gaseous HfCp(NH2), name: amido(cyclopentadienyl)hafnium / binary-encounter-Bethe (BEB) theory on Hartree-Fock orbitals with an ωB97M-V threshold (remark: not checked against measurements; Hartree-Fock's electronic state may differ from DFT's; spin-contaminated) / total ionization cross section at an incident electron energy of 8 eV: 0.876 Å² / total ionization cross section at an incident electron energy of 10 eV: 2.07 Å² / total ionization cross section at an incident electron energy of 12 eV: 3.68 Å² / total ionization cross section at an incident electron energy of 15 eV: 5.83 Å² / total ionization cross section at an incident electron energy of 20 eV: 9.64 Å² / total ionization cross section at an incident electron energy of 30 eV: 14.8 Å²